Calculated properties

Q: What does GGA-PBEsol give for the band of the umbrella of CH3 bonded to C (mixed with the C-C stretch of CH2 bonded to C and Ru; 4 modes per cell) at the reacting site after the step O-H* + Ru(EtCp)(dmpd) → O-Ru(dmpd)* + EtCpH (dmpd = 2,4-dimethylpentadienyl) on (101) surface of α-cristobalite SiO2 with 4.9 Q³ silanols/nm² (1.6 nm² surface cell) (remark: such values missed their lab check in r2SCAN+rVV10; the product may have lower forms)?
A: The intensity-weighted centroid of the harmonic frequencies is 1343 1/cm.